Calculated properties

We ran HSE06 on r²SCAN+rVV10 geometries on a free-standing (001) film of 6 cation layers cut from monoclinic (P21/c) Hf0.5Zr0.5O2 (Hf and Zr in alternate planes, in-plane lattice relaxed, with areas as cut, bare) (remark: not checked against measurements) and found that its energy of the parent bulk crystal relative to the bulk monoclinic (P21/c) phase is 0.1 meV per cation.
When a free-standing (011) film of 8 cation layers cut from polar orthorhombic (Pca21) HfO2 (polar axis c, with 1 × (3 O replaced by 2 N) on each face per 37 Å² cell) is calculated with HSE06 on r²SCAN+rVV10 geometries (remark: not checked against measurements), the energy of the parent bulk crystal relative to the bulk monoclinic (P21/c) phase is 72.4 meV per cation and the vacuum level offset ΔE<sub>vac</sub> (positive polar face minus negative polar face) is -1.25 eV.
When a free-standing (011) film of 5 cation layers cut from non-polar orthorhombic (Pbcn) ZrO2 (indexed on a 5.0 × 5.6 × 5.2 Å cell, bare) is calculated with one-shot HSE06 on r²SCAN+rVV10 orbitals and geometries (remark: not checked against measurements), the energy of the parent bulk crystal relative to the bulk monoclinic (P21/c) phase is 108.6 meV per cation.